formula & space group & system & theory & remark & result \\
\hline
clean Ru(0001) surface & - & band of the rock of CH2 bonded to C and Zn (one mode per cell) at the reacting site after the step ZnEt2 → ZnEt* + Et*, 1.0 nm² supercell & r2SCAN+rVV10 & such values missed their lab check in r2SCAN+rVV10; the product may have lower forms & harmonic wavenumber 599 cm-1; harmonic wavenumber with D in place of H 452 cm-1 \\
α-cristobalite SiO2(101) with 4.9 single silanols per nm² & - & reaction O-AlEt2* + O3 → O-AlEt(CH2CH2-OOOH)* (oxidant's insertion; following O-H* + AlEt3 → O-AlEt2* + C2H6; the grafted Al is bonded to one O and one OH of the surface), 1.63 nm² cell & HSE06-D3(BJ)//r2SCAN+rVV10 & not checked against measurements; a structure isn't fully relaxed; an electron probably moves on adsorption; its electronic state is in doubt; the surface has already gained unpaired spins & adsorption energy before reaction (negative if bound) -1.30 eV \\
gaseous Pt(acac) & - & name: (acetylacetonato)platinum & binary-encounter-Bethe (BEB) theory on G0W0 levels//ωB97X-D3(BJ) & not checked against measurements & peak total electron-impact ionization cross section 24.5 Å²; electron energy at the peak of the ionization cross section 76 eV \\
ordered Ga0.75Al0.25P & P-43m, no. 215 & Re_Ga center, ordered alloy & r2SCAN with HSE06 band edges & spin-orbit coupling matters here, and is left out; less sure for a partly filled d or f shell; a charge may not be stable & transition level above valence band (+2/+1) 0.12 eV; transition level below conduction band (+2/+1) 2.17 eV \\
monoclinic ZrO2 & - & C_O–C_O complex, charge -1, spin 1/2, on the O site with 4 Zr at a mean 2.21 Å and the O site with 3 Zr at a mean 2.09 Å, about C1 symmetry, nucleus: Zr with 6 O at 2.08 to 2.29 Å and 1 C at 2.38 Å, 3.72 Å from the atom with the most spin & HSE06 & hardly checked against measurements for such a metal; this charge is never the stable one; much of the isotropic part may be the PAW potential's error; the isotropic part is numerically unsure by about 3 MHz; the orbital term is left out, and may be large; the isotropic part lacks core polarization & principal ⁹¹Zr hyperfine value (smallest in size) 4.50 MHz; principal ⁹¹Zr hyperfine value (middle in size) 5.64 MHz; principal ⁹¹Zr hyperfine value (largest in size) -9.30 MHz \\
cubic Sc2O3 & - & v_O–Al_Sc complex, charge 0, on the Sc site with 6 O at 2.12 Å, atom: Sc with 5 O at 2.07 to 2.15 Å, 2.1 Å from the defect & r2SCAN ΔSCF & such values missed their lab check, which had only other elements & core-level Sc 2p binding-energy shift (relative to the same site in the perfect crystal) -1.16 eV; core-level Sc 2p binding-energy shift (relative to the mean over Sc's sites in the perfect crystal) -1.19 eV; initial-state part of the Sc 2p shift (relative to the same site in the perfect crystal) -0.28 eV; final-state (screening) part of the Sc 2p shift (relative to the same site in the perfect crystal) -0.88 eV \\
single Zn adatom at an A step (with a square microfacet) of Hf(0001) & - & - & r2SCAN+rVV10 & this method missed its lab check on barriers; the program warned about an electronic state; the slab's magnetism may be an artefact & barrier for descending the step by a hop, from its upper edge 0.630 eV; Ehrlich-Schwoebel barrier by a hop (descent saddle less terrace saddle) 0.566 eV \\
wurtzite AlN & P63mc & Hf on Al's site, charge -1, spin 1, about Cs symmetry, nucleus: Al with 4 N at 1.87 to 1.91 Å, 5.35 Å from the atom with the most spin, mean of 2 alike & r2SCAN on HSE06 geometries & the ground state is unsure; the isotropic part lacks core polarization & isotropic ²⁷Al hyperfine coupling a 12.4 MHz; axial ²⁷Al hyperfine coupling b (A∥ = a + 2b) 0.59 MHz \\
bare (-111) surface of monoclinic HfO2 & - & C atom (in C2H6N; bonded to 3 H and N; one of 2 alike) of the adsorbed product of the step Zr(NMe2)4 → Zr(NMe2)3* + NMe2*, surface coverage 0.76 nm⁻² & r2SCAN on r2SCAN+rVV10 geometries & the product may have lower forms & Bader charge of C (ground state) 0.35 e; Bader charge of C (with the core hole, counting its charge) -0.74 e; adsorbate's gain of Bader electrons with the core hole (which overstates the charge transfer) 0.20; range of the initial-state C 1s shifts over the like atoms (highest less lowest) 0.32 eV \\
amorphous gallium-zinc oxide (5:1 Ga:Zn) & - & O atom (neighbours Ga at 1.82 Å (which has 4 O), Ga at 1.89 Å (5 O), Ga at 1.94 Å (5 O); 3.33 Å from the defect) at interstitial H (charge -1; as H on metal; nearest metals Zn at 1.7 Å, Ga at 1.7 Å, Ga at 2.6 Å, Ga at 2.6 Å and Ga at 3.3 Å) & LAK ΔSCF on r2SCAN geometries & not checked against measurements; a learned potential made the glass; usually not the lowest form at this charge; without the cell's charged background, about 0.2 eV higher per unit of positive charge & core-level O 1s binding-energy shift (relative to its element's mean in the defect-free film) -0.47 eV \\
H-covered 4H-SiC(0001) & - & reaction SiH4(g) + H* → SiH3* + H2(g) (exchange with a surface group; the molecule's Si atom gives one of its own H atoms to the leaving group, and takes the surface's) at a surface Si atom, 0.98 nm² cell & HSE06-D3(BJ)//r2SCAN+rVV10 & not checked against measurements & activation barrier (from the adsorbed state) 2.41 eV; transition-state energy (relative to the separated reactants) 2.20 eV; overall barrier (largest rise from any state to a later one, desorption included) 2.41 eV \\
bare Si(001) slab with the (2×1) reconstruction & - & band of the Si-Ge stretch of GeH3 bonded to Si (mixed with the motion of the slab's own bonds; one mode per cell) at the reacting site after the step GeH4(g) → GeH3* + H* (at the two atoms of one dimer (bare Si and bare Sn)), 2.4 nm² supercell & PBEsol & not checked against measurements; the product may have lower forms; less sure, as it couples to atoms that were held; rough, from few k-points & infrared intensity (per cell, summed over both in-plane directions) 16 km/mol \\
Ni(cyclo[CCHCHCHCH])(NO) adsorbed on Al-terminated NiAl(100) & - & - & rev-vdW-DF2 & an adsorbate's ring lies on the surface, and has nearly left its metal; some starts fell apart, so it may be short-lived & shortest bond from adsorbate Ni to surface Al 2.28 Å; shortest bond from adsorbate C to surface Al 2.20 Å; shortest bond from adsorbate N to surface Al 1.90 Å; shortest bond from adsorbate O to surface Al 1.83 Å; Ni-C bond length within the adsorbate 1.95 Å; longest C-C bond length within the adsorbate 1.46 Å \\
beta-Ga2O3 & C2/m, no. 12 & S_O–Li_Ga complex, charge -1, spin 1/2, on the Ga site with 4 O at a mean 1.84 Å and the O site with 3 Ga at a mean 1.91 Å, about Cs symmetry, nucleus: S with 2 Ga at 2.30 Å and 1 Li at 2.37 Å, part of the defect and with the most spin & PBEsol on HSE06 geometries & this charge is never the stable one; the isotropic part lacks core polarization & isotropic ³³S hyperfine coupling a 18.0 MHz; axial ³³S hyperfine coupling b (A∥ = a + 2b) 62.8 MHz \\
a-In–Ga–Zn–O with cation ratio In:Ga:Zn = 2:1:3 & - & O atom (bonded to 1 In, 1 Ga and 1 Zn; to 1 In, 1 Ga and 2 Zn without the defect; 3.43 Å from the defect) at interstitial H (charge +1; as a hydroxyl; nearest metals Zn at 2.4 Å, Zn at 2.5 Å, Zn at 2.6 Å, Ga at 2.9 Å and Zn at 3.2 Å) & HSE06 on r2SCAN geometries & such values missed their lab check; a learned potential made the glass; includes a lasting rearrangement of the glass & quadrupole coupling C_Q of ¹⁷O 4.74 MHz \\
adsorbed SiH3Cl on iPr-dad-precovered (0.6 nm⁻²) Co/Si-terminated CoSi(100) & - & 1.56 nm² cell, iPr-dad: 1,4-diisopropyl-1,4-diazabutadiene & rev-vdW-DF2 & it may split as it lands & shortest bond from adsorbate Si to surface Co 2.23 Å; shortest bond from adsorbate H to surface Co 1.53 Å; shortest bond from adsorbate Cl to surface Co 2.36 Å; longest Si-H bond length within the adsorbate 1.85 Å; Si-Cl bond length within the adsorbate 2.30 Å \\
GaN (10-10) surface, otherwise clean & - & reaction GeH4(g) + NH2* → NH(GeH3)* + H2(g) (exchange with a surface group; the two bonds swap partners) at a surface Ga atom, H on an adjacent N, 1.32 nm² surface cell & ωB97M-V//r2SCAN+rVV10 & not checked against measurements & activation barrier (from an intermediate) 1.17 eV; transition-state energy (relative to the separated reactants) 0.09 eV; reverse barrier (from an intermediate) 1.01 eV \\
otherwise hydrogen-passivated Si0.25Ge0.75(001)-2×1 surface & - & band of the wag of H bonded to B and Si (mixed with the motion of the slab's own bonds; twist of BH2 bonded to two Si; one mode per cell) at the reacting site after the step B2H6(g) → BH3* + BH3(g) (at the two atoms of one dimer (bare Si and bare Si)), 2.5 nm² supercell & r2SCAN+rVV10 & not checked against measurements; the product may have lower forms & infrared intensity (per cell, field normal to the surface) 0.0 km/mol \\
bare W(110) & - & band of the skeletal bend at C bonded to O, Ru and two W (mixed with the symmetric Ru-C stretch of CH2 bonded to C and Ru; 2 modes per cell) at the reacting site after the step Ru(dmbd)(CO)3 → Ru(dmbd)(CO)2* + CO* (dmbd = 2,3-dimethylbutadiene), 1.1 nm² cell & r2SCAN+rVV10 & not checked against measurements; the product may have lower forms & infrared intensity (per cell, field normal to the surface) 3.2 km/mol \\
LaF3 (0001) & - & reaction La(SCH3)* + F* + CH3SH(g) → La(SCH3)2* + HF(g) at a top La atom (originally bonded to 9 F), surface unit cell of 1.33 nm² & RPBE//r2SCAN+rVV10 & not checked against measurements & reaction energy of the ligand's uptake 1.06 eV \\
hydroxylated α-Al2O3 substrate, (0001) face, bridging OH site density 15.3 nm⁻² & - & reaction OH* + aniline → NHPh* + H2O (surface group's replacement), surface cell area 1.37 nm² & RPBE//r2SCAN+rVV10 & not checked against measurements; a higher saddle may lie on the way; a lower path may exist; the path ends above the lowest product, and the step's own rise may be far lower; the product isn't quite the equation's & overall barrier (largest rise from any state to a later one, desorption included) 2.58 eV \\
antipolar orthorhombic (Pbca) Hf0.5Zr0.5O2 with N on 3.12% of the anion sites and F on 3.12% of the anion sites & - & stress-free, one quasi-random Hf16Zr16O60N2F2 cell & r2SCAN+rVV10 & not checked against measurements & energy relative to the polar Pca21 phase -15.5 meV per formula unit \\
InSb:Ge (F-43m, N_Ge = 9.0×10²⁰ cm⁻³, 6.25% of In sites) & - & periodic dopant array, charge state q = 0, cell fixed to the undoped r2SCAN+rVV10 lattice, no SOC & TASK on r2SCAN geometries & the same calculation in HSE06 missed its lab check & rise of the absorption edge (undoped host with as many electrons in rigid bands) 1.219 eV; optical effective mass (undoped host with as many electrons in rigid bands) 0.215 m_e; unscreened plasma energy (undoped host with as many electrons in rigid bands) 2.40 eV \\
amorphous gallium-zinc oxide (1:2 Ga:Zn) & - & O atom (neighbours Ga at 1.87 Å (which has 4 O), Ga at 1.89 Å (4 O), Zn at 2.08 Å (4 O), Zn at 2.10 Å (4 O)), undefected host, quenched structure no. 7 & r2SCAN & not checked against measurements; a learned potential made the glass & initial-state O 1s binding-energy shift (relative to its element's mean in the defect-free film) 0.72 eV \\